transition-state theory on rev-vdW-DF2//r2SCAN+rVV10 predicts that the reaction [C4H9S]* + MoCl5 → Cl* + [C4H9S]MoCl4 at a full inhibitor layer of butanethiol (bound by BuSH + OH* → C4H9S* + H2O; 3.3 per nm²) on amorphous HfO2 with 6.7 OH per nm² (1.19 nm² cell, gas at 10 Pa) (remark: not checked against measurements; an unconfirmed saddle; in the adsorbed product the ligand only bridges to the surface; one patch of a glass that a learned potential made; with estimated vibrations) has a decadic logarithm of the reverse reaction rate constant, k in s⁻¹, at 400 °C of 8.6.